{"formula": "reaction Ir(Me-amd)(CO)2* + O* → Ir(CH3NC(CH3)NCH2)(CO)2* + OH* on Ir(111) precovered with 7.4 O per nm²", "case": "1.61 nm² cell, Me-amd: N,N'-dimethylacetamidinate", "xc": "rev-vdW-DF2", "remark": "this method missed its lab check on clean surfaces' barriers", "E_a relative to separately adsorbed reactants [eV]": 0.97}
{"formula": "the reaction NH2* + O* → NH* + OH* on Si-terminated HfSi(210) (axes b < c < a)", "xc": "rev-vdW-DF2", "remark": "this method missed its lab check", "E_a relative to separately adsorbed reactants [eV]": 1.30}
{"formula": "reaction H2* + Cl* → HCl* + H* on Si-terminated IrSi(011) (axes b < a < c) precovered with 8.9 Cl per nm²", "case": "1.57 nm² cell", "xc": "rev-vdW-DF2", "remark": "this method missed its lab check on clean surfaces' barriers", "E_a relative to separately adsorbed reactants [eV]": 0.73, "reverse E_a relative to isolated adsorbed products [eV]": 0.99}
{"formula": "reaction Cu(iPr-amd)* + H* → Cu* + HiPr-amd* on Al-terminated θ-CuAl2(001) precovered with 16.4 H per nm²", "case": "1.83 nm² cell, HiPr-amd: N,N'-diisopropylacetamidine, iPr-amd: N,N'-diisopropylacetamidinate", "xc": "r2SCAN+rVV10//rev-vdW-DF2", "remark": "the same calculation in rev-vdW-DF2 missed its lab check on clean surfaces' barriers; the surface itself rearranges; the layer rearranges into a higher form than its reference, and a lower one may exist; the barrier may be too high, as the path starts above the reactants' lowest state; may include a further rebuilding of the surface; the barrier may be too low, as DFT didn't follow the whole path", "E_a relative to separately adsorbed reactants [eV]": 2.12}
{"formula": "elementary step CH3CH2OH* + O* ⟶ CH3CH2O* + OH* on O-precovered Ru(0001) at 9.8 O per nm²", "case": "1.02 nm² cell", "xc": "r2SCAN+rVV10//rev-vdW-DF2", "remark": "the same calculation in rev-vdW-DF2 missed its lab check on clean surfaces' barriers; a lower minimum lies just before the saddle", "E_a relative to separately adsorbed reactants [eV]": 0.32}
{"formula": "the reaction MoNI3* + H* → MoNI2* + HI* on Mo/N-terminated β-Mo2N(001)", "xc": "rev-vdW-DF2", "remark": "this method missed its lab check; the program warned about an electronic state; the barrier may be far too high, as the path may not begin at the reactant's lowest pose; the path's real top is probably higher; probably too high; only an estimate, as no saddle converged", "E_a relative to separately adsorbed reactants [eV]": 2.31}
{"formula": "the reaction Si3H8* + F* → SiH3SiH2SiH2* + HF* on Si-terminated MnP-type RhSi(011) (axes b < a < c) precovered with 10.1 F per nm²", "case": "1.58 nm² cell", "xc": "RPBE//rev-vdW-DF2", "remark": "the surface itself rearranges; the layer rearranges into a lower form than its reference; the layer has a lower arrangement that the search missed; may include a further rebuilding of the surface; only an estimate, as no saddle converged", "E_a relative to separately adsorbed reactants [eV]": 2.42}
{"formula": "Rh(cod)* + O* → Rh* + cyclo[CH(O)CH2CH2CHCHCH2CH2CH]* on Rh(100)", "case": "cod: 1,5-cyclooctadiene", "xc": "RPBE//rev-vdW-DF2", "remark": "the saddle is only one stage's, and another may be higher; DFT didn't follow the whole path", "E_a relative to separately adsorbed reactants [eV]": 2.56}
{"formula": "the reaction TiF4* + SiI3* → TiF3* + SiFI3* on Si/Ti-terminated C54-TiSi2(131) (axes a < b < c)", "xc": "optB88-vdW//rev-vdW-DF2", "remark": "the same calculation in rev-vdW-DF2 missed its lab check; only an estimate, as no saddle converged", "E_a relative to separately adsorbed reactants [eV]": 1.48}
{"formula": "the reaction Mo(CH2CHCH2)Cp(CO)2* + O* → Mo(CH2CHCH2)(CO)2* + cyclo[CH(O)CHCHCHCH]* on Mo(110) precovered with 4.6 O per nm²", "case": "1.75 nm² cell", "xc": "r2SCAN+rVV10//rev-vdW-DF2", "remark": "the same calculation in rev-vdW-DF2 missed its lab check on clean surfaces' barriers; the barrier may be too low, as DFT didn't follow the whole path; DFT didn't follow the whole path", "E_a relative to separately adsorbed reactants [eV]": 3.88}
{"formula": "Ti(CH3)Cl3* + AlH3* → Ti(CH3)Cl2* + AlH3Cl* step on the (110) surface of Al3Ti with Al termination", "xc": "rev-vdW-DF2", "remark": "this method missed its lab check", "E_a relative to separately adsorbed reactants [eV]": 0.67}
{"formula": "reaction Mo((CH3)3CN)2(N(CH3)2)2* + H* → Mo((CH3)3CN)2(N(CH3)2)* + HN(CH3)2* on Si-terminated tetragonal MoSi2(112) precovered with 4.8 H per nm²", "case": "1.65 nm² cell", "xc": "rev-vdW-DF2", "remark": "this method missed its lab check on clean surfaces' barriers; the surface itself rearranges", "E_a relative to separately adsorbed reactants [eV]": 1.02}
{"formula": "the reaction ZrHF3* + H* → ZrF3* + H2* on Al-terminated D023-ZrAl3(110)", "xc": "RPBE//rev-vdW-DF2", "remark": "the saddle is mainly another motion than the bond's breaking", "E_a relative to separately adsorbed reactants [eV]": 1.17}
{"formula": "reaction SiI* + H* → HI* + Si* on Si-terminated TaSi2(10-12) precovered with 7.9 Si per nm²", "case": "1.53 nm² cell", "xc": "rev-vdW-DF2", "remark": "this method missed its lab check on clean surfaces' barriers; the surface itself rearranges", "E_a relative to separately adsorbed reactants [eV]": 1.04}
{"formula": "Al(CH3)* + H* -> Al* + CH4* on RuAl(110) (Al/Ru termination)", "xc": "rev-vdW-DF2", "remark": "this method missed its lab check", "E_a relative to separately adsorbed reactants [eV]": 1.70}
{"formula": "Ni(tmeda)Cl2* + AlI3* → Ni(tmeda)Cl* + AlClI3* on NiAl(100) (Al-terminated)", "case": "tmeda: tetramethylethylenediamine", "xc": "optB88-vdW//rev-vdW-DF2", "remark": "the same calculation in rev-vdW-DF2 missed its lab check; the barrier may be far too high, as the path may not begin at the reactant's lowest pose; only an estimate, as no saddle converged; further bonds break past the saddle", "E_a relative to separately adsorbed reactants [eV]": 0.42}